Simulation summary

According to PBEsol, cubic ScPb2TaO6 in Fm-3m (at 6 GPa) has a V/N of 12.9 Å³/atom.

At the r2SCAN level, MnZnF₄ in Pnc2, orthorhombic (remark: not the ground state) shows a V/N of 12.1 Å³/atom.

At the r2SCAN level, SrLaZn₂Si₂ in C2/c, monoclinic shows a V/N of 23.1 Å³/atom.

At the SCAN+rVV10 level, RbMnS₂ in I4̄m2, tetragonal (remark: not the ground state) shows a V/N of 24.0 Å³/atom.